Calculated properties

| Crystal | Space group | System | Theory | Remark | Result |
|---|---|---|---|---|---|
| CoPtGeSi | Pmn21, orthorhombic | - | r²SCAN | - | calculated density 10.52 g/cm³; avg. NN distance rNN 2.348 Å; unit cell dimension a 3.493 Å; unit-cell parameter b 5.336 Å; unit cell dimension c 6.011 Å; mean bond length between the Co site and its 10 nearest neighbours 2.607 Å |
| ZrSi3C2Ge2 | P3m1 | - | r²SCAN | - | density of states within about 0.2 eV of the Fermi energy 0.269 states/eV per atom |
| ScAlN2 | P4/mmm, tetragonal | - | PBEsol | - | elastic stiffness c33 405.0 GPa; elastic stiffness c44 201.4 GPa; Poisson's ratio from the Hill-averaged bulk and shear moduli 0.190; longitudinal sound speed in the polycrystalline material 10.55 km s⁻¹; transverse wave speed cT in a polycrystalline solid 6.528 km s⁻¹; θD from elastic constants 996.5 K |
| WMo3 | P2/m | - | PBEsol | - | cell volume per atom 15 Å³ per atom |
| ScGaAl4N6 | Cm, monoclinic | - | PBEsol | - | formation energy from the elements -1.4 eV per atom |
| Cu2NiAl | F-43m | - | r²SCAN | - | cell volume per atom 12 Å³ per atom |
| Cd2ZnS2Se | Imm2, orthorhombic | - | PBE | doubtful | one-third of the trace of the high-frequency dielectric tensor 6.770; n_avg (long-wavelength limit, mean over directions) 2.602 |
| ScLuAl2O6 | P21/c, monoclinic | - | r²SCAN | - | cell volume per atom 11 Å³ per atom |
| ZrSi3O8 | P-4m2, tetragonal | at 6 GPa | SCAN | - | theoretical lowest direct bandgap 5.199 eV |
| BaSnO2 | R3m | - | r²SCAN | - | orientationally averaged effective hole mass (harmonic average) 1.101 mₑ |
| NbTi5O12 | C2/m, monoclinic | -0.8% biaxial strain in the (001) plane | GFN1-xTB (tight binding) | doubtful: the average over energy may be far from the value at the Fermi level itself, and can even change the other way | density of states within about 0.4 eV of the Fermi energy 0.299 states/eV per atom |
| ScB3N4 | Imm2, orthorhombic | on the lattice of AlB3N4 | vdW-DF-C09 | - | density of states within about 0.2 eV of the Fermi energy 0.128 states/eV per atom |
| Cd3ZnSe4 | Pm | at 2 GPa | Stillinger-Weber (force field) | - | cell volume per atom 26 Å³ per atom |
| Cd4STe2Se | Pmm2, orthorhombic | - | mBJ | - | theoretical band gap 1.6 eV |
| Cu5Co3 | P-6m2 | - | SevenNet-l3i5 (machine-learned potential) | - | cell volume per atom 12 Å³ per atom |
| SbTaS4 | P-6m2 | - | LDA | - | cell volume per atom 19 Å³ per atom |